Computed values

Formula  Symmetry  Case  Functional  Remark  Substitutional energy [eV]
cubic titanium trialuminide  -  substitutional Na on the Ti site (Na_Ti), 1-in-8 replacement  rev-vdW-DF2  doubtful: it includes the strain energy of another functional's geometry  1.81
Ba2HfOS3  Immm  substitutional P on the S site (P_S) (next to 1 Hf), 1-in-15 replacement  r2SCAN  -  3.13
B8 aluminium phosphide  -  substitutional Sn on the Al site (Sn_Al), 1-in-36 replacement  optB88-vdW  doubtful: it includes the strain energy of another functional's geometry  1.63
Ti2Co3Sn2  R3m  Cu substituting for Co (site 3 of 3), 1 in 12  PET-OMat-S (machine-learned potential)  -  0.57
Fe3Co4NiB4  Cm  substitutional Mn on the Fe site (Mn_Fe) (next to 4 B, 5 Co, 3 Fe and 3 Ni), 1-in-9 replacement  PBEsol  -  -0.07
YInSe2  R-3m  substitutional Hf on the Y site (Hf_Y), 1-in-7 replacement  HSE06  doubtful: it includes the strain energy of another functional's geometry  2.59
TaRh2Zn  I4/mmm  substitutional Cu on the Rh site (Cu_Rh), 1-in-16 replacement  PBEsol  -  1.51
AgAlSnSe4  Imma  substitutional Br on the Se site (Br_Se) (next to 1 Ag, 2 Al and 1 Sn), 1-in-16 replacement  r2SCAN  -  -0.31
Ga2Se2Te  I41md  substitutional Ge on the Se site (Ge_Se), 1-in-16 replacement  HSE06  doubtful: it includes the strain energy of another functional's geometry  2.38
Sr5Zn6  C2/m  substitutional Li on the Zn site (Li_Zn) (site 3 of 3), 1-in-18 replacement  r2SCAN  -  0.55
tsumoite (bismuth monotelluride)  -  substitutional Sr on the Bi site (Sr_Bi) (site 3 of 3), 1-in-18 replacement  rev-vdW-DF2  doubtful  -0.70
stannite CZGSe  I-42m  substitutional Al on the Ge site (Al_Ge), 1-in-4 replacement  r2SCAN  -  -1.75
Rh7Co  Fm-3m  substitutional Ni on the Co site (Ni_Co), 1-in-4 replacement  vdW-DF  not the ground state; doubtful: it includes the strain energy of another functional's geometry  -0.02
LiNbTe2  P63/mmc  Zr substituting for Nb, 1 in 8  SevenNet-l3i5 (machine-learned potential)  -  -1.22
Ti3WAl2  P4/mmm  substitutional Cr on the W site (Cr_W), 1-in-4 replacement  PBEsol  -  0.22
MoVSe2Te2  P3m1  substitutional W on the Mo site (W_Mo), 1-in-4 replacement  WC  doubtful: it includes the strain energy of another functional's geometry  0.48
2H-molybdenum diselenide  P63/mmc  substitutional Hf on the Mo site (Hf_Mo), 1-in-8 replacement  MS0  doubtful: it includes the strain energy of another functional's geometry  -0.45
ordered CdSe0.5Te0.5  P3m1  substitutional I on the Te site (I_Te), 1-in-9 replacement  PBEsol  doubtful  0.22
Mo4Ni3  Cmmm  Cr substituting for Mo (15-fold site), 1 in 16  r2SCAN+rVV10  doubtful: it includes the strain energy of another functional's geometry  0.19
MnAl6  Cmcm  Sb substituting for Al (site 1 of 3), 1 in 24  PBEsol  -  0.86
Cu3FeSe4  P-43m  Ga substituting for Fe, 1 in 4  PET-OMat-S (machine-learned potential)  -  -0.12
6R-tantalum(IV) sulfide  -  substitutional Hf on the Ta site (Hf_Ta) (site 1 of 2), 1-in-8 replacement  r2SCAN+D3(BJ)  -  -1.48
montroydite (HgO)  Pnma  Cd substituting for Hg, 1 in 16  r2SCAN+D3(BJ)  -  -1.30
ZrNi4P2  P42/mnm  substitutional Nb on the Zr site (Nb_Zr), 1-in-4 replacement  LDA  doubtful: it includes the strain energy of another functional's geometry  1.32
Zr6CI12  R-3  substitutional Br on the I site (Br_I) (3-fold site), 1-in-24 replacement  LDA  doubtful: it includes the strain energy of another functional's geometry  -0.51
Cd10SSe5Te4  P1  substitutional I on the Te site (I_Te) (site 1 of 4), 1-in-8 replacement  PBEsol+D3  doubtful: it includes the strain energy of another functional's geometry  -0.09
TaNbW2Se8  P3m1  substitutional vanadium on the W site (site 2 of 2), 1-in-8 replacement  LDA  doubtful: it includes the strain energy of another functional's geometry  -0.22
Bi2Si3O9  P63/m  substitutional Ag on the Bi site (Ag_Bi), 1-in-4 replacement  PBEsol  -  5.58
GeSiC  P1  substitutional Sb on the Ge site (Sb_Ge) (site 3 of 4), 1-in-8 replacement  r2SCAN+SOC  doubtful: it includes the strain energy of another functional's geometry  1.25
A15 Ta3Au  -  substitutional Hf on the Ta site (Hf_Ta), 1-in-24 replacement  AM05  doubtful: it includes the strain energy of another functional's geometry  -0.39
Ti2Pt3Zn2  R-3m  substitutional Al on the Zn site (Al_Zn), 1-in-8 replacement  PBEsol  -  -0.55
CsCl-type PdIn  -  substitutional Y on the Pd site (Y_Pd), 1-in-16 replacement  TM  doubtful: it includes the strain energy of another functional's geometry  1.31